Calculations on Ca3Y3As2PS3 (Cm) with r2SCAN+rVV10 yield an energy of formation of -2.1 eV/atom.

With optB88-vdW, we obtain for the (100) surface of TiTa2Si2 (P4/mbm) (13.2 Å film) (remark: doubtful: it includes the strain energy of another functional's geometry) a surface energy of 2.9 J/m2.

With TM, we obtain for a (010) slab of TaTlSe3 (Pnma, #62) (d_slab = 7.2 Å) an electron affinity of 3.9 eV.

Calculations on a (001) slab of Pb2UTeO8 (P21/c, #14) (d_slab = 7.9 Å) with r2SCAN+rVV10 yield an ionization energy of 6.2 eV.

With vdW-DF-cx, we obtain for ZnAuMg2Ba (I4mm, #107) a density of states within about 0.4 eV of the Fermi level of 0.648 states/eV per atom.

Calculations on a neutral Mn-on-Ti antisite in Ti2MnFeRh2Al2 (P-4m2) (32-atom cell) with HSE06 yield a density of states within about 0.4 eV of the Fermi level of 0.096 states/eV per atom, a spin polarisation near the Fermi level of 82.59 %, a net spin moment of the cell of 11 μB and a largest spin moment on one atom of 4.017 μB.

Calculations on AlFeMn (I4mm, #107) with PBEsol (remark: without LO-TO splitting) yield a top optical phonon of 366 cm-1.

Calculations on Pt2W5Cr (P-4m2, #115) with PBEsol yield an energy of formation of 0.0 eV/atom.

With r2SCAN, we obtain for ZrTe2 (C2/m) a volume of 27 Å³/atom.

Calculations on a (11-20) slab of Zn2Ni2NbTi (P-3m1, #164) (d_slab = 8.5 Å) with HSE06 yield a calculated band gap of 0.0 eV.

With LDA, we obtain for Br substituting for C in Ni3C (R-3c) (1 in 8) (remark: doubtful: it includes the strain energy of another functional's geometry) a substitution energy of 3.3 eV.

Calculations on the (010) surface of Mg2La3In4 (C2/m) (9.9 Å film) with r2SCAN+D3(BJ) yield a work function of 3.5 eV.

Calculations on the (010) surface of ErSeO3Cl (Pnma) (10.4 Å film) with PBEsol yield a surface energy of 0.4 J/m2.

Calculations on a freestanding sheet of VMo2S3Se3 (Cm, #8) (2-layer slab) with r2SCAN+D3(BJ) yield a cleavage energy of 0.5 J/m2.

Calculations on Sn6Au2Mn (Immm, #71) with MACE-MPA-0 (machine-learned potential) (remark: doubtful: it relaxed to a cell whose proportions differ from the given one's by over 8%) yield a bulk modulus of 55 GPa.

With r2SCAN, we obtain for Pt3Hf2CdMg (Pm, #6) a density of 13.64 g/cm³, a mean distance to the nearest neighbour of 2.727 Å, a lattice constant a of 7.806 Å, a lattice constant b of 4.539 Å, a lattice constant c of 7.880 Å and a β of the conventional cell of 109.8 °.

With r2SCAN+rVV10, we obtain for Ni_Cu in Al4CuRh3 (Pmmm, #47) (1/4 substitution) a density of states within about 0.4 eV of the Fermi level of 0.364 states/eV per atom.

With LAK, we obtain for neutral V_Mg (next to 2 Al and 10 Mg) in SnAlMg14 (P312, #149) (periodic cell with 48 atoms) a density of states within about 0.4 eV of the Fermi level of 0.403 states/eV per atom.

Calculations on Cd_Zr in polar orthorhombic ZrO2 (25% Cd substitution) with LDA yield a calculated widest gap near the Fermi level of 3.358 eV and a calculated gap between filled and empty levels of 0.000 eV. As measured, undoped ZrO2 (phase not stated) has a band gap of 5.6 eV (nominal reported gap).

With HSE06, we obtain for Y_Ta in Ta4N5 (I4/m, #87) (1/16 substitution) (remark: doubtful: it includes the strain energy of another functional's geometry) a substitution energy of -0.3 eV.

With LDA, we obtain for Sb substituting for Zn in BeZnS2 (Pna21) (1 in 8) a net spin moment of the cell of 0.999 μB and a largest spin moment on one atom of 0.270 μB.

Calculations on a (001) slab of MoTiSi (Pnma, #62) (d_slab = 16.1 Å) with PBEsol yield a calculated band gap of 0.0 eV.

With PBEsol, we obtain for LaAg2Al2 (I4/mmm) a volume of 21 Å³/atom.

Calculations on neutral V_La in RuLa2BaO6 (R-3, #148) (40-atom host supercell, chemical potentials taken from the elemental phases) with r2SCAN yield a defect formation energy of 5.8 eV.

With HSE06, we obtain for a (110) slab of ordered Cs0.8K0.2Au (P4/mmm, #123) (d_slab = 11.7 Å) an ionization energy of 3.3 eV.

With r2SCAN+rVV10, we obtain for FeNb2S6 (C2/m) (remark: doubtful: it includes the strain energy of another functional's geometry) an energy of formation of -1.0 eV/atom.

With HSE06, we obtain for Cu3Co2Zr3 (P-62m, #189) a density of states within about 0.2 eV of the Fermi level of 0.679 states/eV per atom.

With r2SCAN, we obtain for Ru_Cr (12-fold site) in Cr (Pm-3n, #223) (1/32 substitution) a lattice constant a of 4.520 Å, a mean distance from the doped site to its 12 nearest neighbours of 2.560 Å and a change in volume per atom of 0.742 %.

Calculations on a slab model of the (100) surface of AgMgSr (thickness t ≈ 8 Å (ordered-cell indices), Cu substitution at the outermost Ag sites) with r2SCAN yield a calculated band gap of 0.0 eV.

Calculations on neutral C_i in Ta2HfC2 (Immm, #71) (35-atom host supercell, chemical potentials taken from the elemental phases) with LDA (remark: doubtful: it includes the strain energy of another functional's geometry) yield a defect formation energy of -1.7 eV.

With HSE06, we obtain for neutral V_O (site 2 of 3) in KCrC4H4O10 (C2/m, #12) (periodic cell with 40 atoms) a mean outward shift of the defect site's first shell of neighbours of -0.604 Å and a largest shift of a host atom of 1.040 Å.

With rVV10, we obtain for a (100) slab of Rh2UGe2 (P4/nmm, #129) (d_slab = 6.2 Å) (remark: not the ground state; doubtful: the cell's symmetry or starting geometry may have kept it from a lower structure) a largest spin moment on one atom of 2.244 μB.